Q: What does DD-PBE0 on HSE06 geometries give for Ge_Al-Zr_Al in aluminum nitride (charge +1, spin 1/2, about Cs symmetry, nucleus: Al with 4 N at 1.85 to 1.90 Å, 3.2 Å from the atom with the most spin, mean of 2 alike) (remark: this charge is never the stable one; the isotropic part lacks core polarization)?
A: The ²⁷Al isotropic hyperfine coupling constant is 11.1 MHz and the ²⁷Al dipolar hyperfine coupling b (A_∥ = a_iso + 2b) is 1.00 MHz.

Q: What does PBEsol on HSE06 geometries give for Al_Zr-v_O in HZO (space group Pc) (polar orthorhombic phase, Hf and Zr in alternate (001) planes, charge 0, spin 1/2, on the O site with 2 Hf and 2 Zr at a mean 2.19 Å, about C1 symmetry, nucleus: Al with 6 O at 1.90 to 2.14 Å, part of the defect, 3.8 Å from the atom with the most spin) (remark: the isotropic part lacks core polarization)?
A: The ²⁷Al isotropic hyperfine coupling constant is 0.52 MHz and the ²⁷Al dipolar hyperfine coupling b (A_∥ = a_iso + 2b) is 0.38 MHz.

Task: estimate the DD-PBE0 on HSE06 geometries result for N_O-H_i in θ-alumina (charge +1, spin 1/2, on the O site with 3 Al at a mean 1.79 Å, about C1 symmetry, nucleus: Al with 3 O at 1.72 to 1.85 Å and 1 N at 1.82 Å, 1.82 Å from the atom with the most spin) (remark: this charge is never the stable one; the isotropic part lacks core polarization).
Answer: ²⁷Al isotropic hyperfine coupling constant -39.4 MHz and ²⁷Al dipolar hyperfine coupling b (A_∥ = a_iso + 2b) -0.92 MHz

Task: estimate the HSE result for Al_Zr-Cl_O in baddeleyite (zirconia) (charge +1, spin 1/2, on the O site with 3 Zr at a mean 2.09 Å, about C1 symmetry, nucleus: Al with 5 O at 1.81 to 2.04 Å and 1 Cl at 2.31 Å, part of the defect, 3.16 Å from the atom with the most spin) (remark: this charge is never the stable one; the isotropic part lacks core polarization).
Answer: ²⁷Al isotropic hyperfine coupling constant 0.97 MHz and ²⁷Al dipolar hyperfine coupling b (A_∥ = a_iso + 2b) 0.59 MHz

Q: What does PBEsol on HSE06 geometries give for Al on Hf's site next to La on Hf's site in monoclinic HfO2 (space group P21/c) (charge -1, spin 1/2, about C1 symmetry, nucleus: Al with 6 O at 1.85 to 2.22 Å, part of the defect, 1.87 Å from the atom with the most spin) (remark: this charge is never the stable one; the isotropic part lacks core polarization)?
A: The ²⁷Al isotropic hyperfine coupling constant is -10.7 MHz and the ²⁷Al dipolar hyperfine coupling b (A_∥ = a_iso + 2b) is 0.82 MHz.

Task: estimate the HSE result for Al_In-Mg_In in cubic indium oxide (charge 0, spin 1/2, on the In site with 6 O at a mean 2.18 Å and the In site with 6 O at a mean 2.19 Å, about C1 symmetry, nucleus: Al with 6 O at 1.92 to 2.02 Å, part of the defect, 1.97 Å from the atom with the most spin) (remark: a lower, rearranged state exists; the isotropic part lacks core polarization).
Answer: ²⁷Al isotropic hyperfine coupling constant -21.7 MHz and ²⁷Al dipolar hyperfine coupling b (A_∥ = a_iso + 2b) 0.85 MHz

Q: What does PBEsol on HSE06 geometries give for Al_Y-Ca_Y in cubic yttrium oxide (charge 0, spin 1/2, on the Y site with 6 O at a mean 2.28 Å and the Y site with 6 O at a mean 2.28 Å, about C1 symmetry, nucleus: Al with 4 O at 1.83 to 1.88 Å, part of the defect, 2.86 Å from the atom with the most spin) (remark: a lower, rearranged state exists; the isotropic part lacks core polarization)?
A: The ²⁷Al isotropic hyperfine coupling constant is -7.70 MHz and the ²⁷Al dipolar hyperfine coupling b (A_∥ = a_iso + 2b) is 0.38 MHz.